Q: What does DFT (r2SCAN) give for amorphous Y2O3 with one added La atom (charge +3 e, most stable site in each amorphous cell, cell-averaged) (remark: a learned potential made the glass)?
A: The Bader effective charge of La, positive for electron loss is 2.08 e and the net magnetic moment (spin) is 0.0 μ_B.